Compound  Space group  Method  Result
RbFePdF6  Pmmm, No. 47  r2SCAN+U  maximum atomic magnetic moment μ_max 4.01 Bohr magnetons; spontaneous magnetization 0.00 T; energy by which FM order is favored over the best competing order -89 meV per magnetic atom
NiCoMnF6  P-31c, No. 163  r2SCAN+U  net magnetization 0.7 μB/atom